According to LDA, substitutional Cd on the Mg site (next to 2 Cu and 10 Mg) in CuMg6Sb [Amm2, no. 38] (16.7% Cd) has a density of states within about 0.4 eV of the Fermi level of 0.334 states/eV per atom.
At the GGA-PBEsol level, a neutral Ti vacancy in Nb2TaTiC2 [P3m1, no. 156] (24-atom cell) shows a density of states within about 0.4 eV of the Fermi level of 0.568 states/eV per atom.
At the GGA-PBE level, ordered Sn0.5Ge0.5 [P63mc, no. 186] shows a density of states within about 0.4 eV of the Fermi level of 0.077 states/eV per atom.
At the r²SCAN level, a neutral interstitial N atom in hcp hafnium metal [P63/mmc, no. 194] (36-atom cell) shows a density of states within about 0.4 eV of the Fermi level of 0.702 states/eV per atom.
According to GGA-PBE, a neutral Ta vacancy in TaTiSi2 [Cmmm] (32-atom cell) has a density of states within about 0.4 eV of the Fermi level of 0.593 states/eV per atom.
According to r²SCAN, ordered Zr0.5Ti0.5N [Pm, no. 6] has a density of states within about 0.4 eV of the Fermi level of 0.401 states/eV per atom.
According to GGA-PBEsol, substitutional In on the Ag site in B11 AgZr (1 in 16) has a density of states within about 0.4 eV of the Fermi level of 0.546 states/eV per atom.
At the revPBE level, ordered W0.5Mo0.5Si2 [P21/m, no. 11] shows a density of states within about 0.4 eV of the Fermi level of 0.120 states/eV per atom.
At the r²SCAN level, niobium(IV) selenide (NbSe2) [Cm, no. 8] (remark: doubtful) shows a density of states within about 0.4 eV of the Fermi level of 0.683 states/eV per atom.
At the LDA level, Ni7Hf4Ge6 [Im-3m, no. 229] shows a density of states within about 0.4 eV of the Fermi level of 0.723 states/eV per atom.
At the rev-vdW-DF2 level, MoWTiC2 [R3m, no. 160] shows a density of states within about 0.4 eV of the Fermi level of 0.590 states/eV per atom.
At the BLYP level, a neutral W vacancy in ZrWN2 [P-6m2] (32-atom cell) shows a density of states within about 0.4 eV of the Fermi level of 0.387 states/eV per atom.
According to GGA-PBEsol, ScInAlAs3 [P3m1] has a density of states within about 0.4 eV of the Fermi level of 0.296 states/eV per atom.
According to GGA-PBE, Hf4C3N [Pm-3m, no. 221] has a density of states within about 0.4 eV of the Fermi level of 0.194 states/eV per atom.
At the r²SCAN level, a neutral Ir vacancy in IrRhAl2 [P4/mmm] (32-atom cell) shows a density of states within about 0.4 eV of the Fermi level of 0.231 states/eV per atom.
At the PBE+D3(BJ) level, NbYSe4 [P-6m2, no. 187] (remark: doubtful) shows a density of states within about 0.4 eV of the Fermi level of 0.831 states/eV per atom.
According to r²SCAN, a neutral C antisite on the N site in W2TiCN2 [P-6m2, no. 187] (24-atom cell) has a density of states within about 0.4 eV of the Fermi level of 0.285 states/eV per atom.
At the r²SCAN+rVV10 level, substitutional Cd on the Ga site in GaCu2Sr [R-3m, no. 166] (25% Cd) shows a density of states within about 0.4 eV of the Fermi level of 0.443 states/eV per atom.
According to r²SCAN+rVV10, substitutional P on the O site (next to 2 Ti) in TiY3O6 [P-62m, no. 189] (5.56% P) has a density of states within about 0.4 eV of the Fermi level of 0.300 states/eV per atom, a spin polarisation near the Fermi level of 57.39 %, a net spin moment of the cell of 1.726 μB and a largest spin moment on one atom of 0.497 μB.
At the GGA-PBEsol level, Bi substituting for Si in Si4Ge3C [P-43m] (1 in 16) shows a density of states within about 0.4 eV of the Fermi level of 0.169 states/eV per atom.
At the LDA level, a neutral Pd antisite on the S site (site 1 of 6) in a sheet of NbTaPdS6 (27-atom cell) (remark: doubtful: the average over energy may be far from the value at the Fermi level itself, and can even change the other way) shows a density of states within about 0.4 eV of the Fermi level of 0.194 states/eV per atom.
According to GGA-PBE, Pb substituting for Ge in W2MoGeSi5 [P1] (1 in 4) has a density of states within about 0.4 eV of the Fermi level of 0.155 states/eV per atom.
According to LAK, ThMn12-type TiBe12 has a density of states within about 0.4 eV of the Fermi level of 0.199 states/eV per atom.
At the SCAN level, As substituting for Ge (site 1 of 3) in Si4Ge3Sn [P3m1] (1 in 12) shows a density of states within about 0.4 eV of the Fermi level of 0.160 states/eV per atom.